According to r2SCAN+rVV10, monoclinic NaErCl<sub>4</sub> (P2/c, monoclinic) has a vibrational free energy F<sub>vib</sub> at T = 50 K of 27 meV/atom, a vibrational free energy F<sub>vib</sub> at T = 100 K of 22 meV/atom, a vibrational free energy F<sub>vib</sub> at T = 200 K of -2 meV/atom, a vibrational free energy F<sub>vib</sub> at T = 298 K of -36 meV/atom, a vibrational free energy F<sub>vib</sub> at T = 600 K of -184 meV/atom and a vibrational free energy F<sub>vib</sub> at T = 1000 K of -439 meV/atom. According to r2SCAN+U, InWO4 (P21/c) has a vibrational free energy F<sub>vib</sub> at T = 50 K of 66 meV/atom, a vibrational free energy F<sub>vib</sub> at T = 100 K of 64 meV/atom, a vibrational free energy F<sub>vib</sub> at T = 200 K of 55 meV/atom, a vibrational free energy F<sub>vib</sub> at T = 298 K of 38 meV/atom, a vibrational free energy F<sub>vib</sub> at T = 600 K of -50 meV/atom and a vibrational free energy F<sub>vib</sub> at T = 1000 K of -222 meV/atom.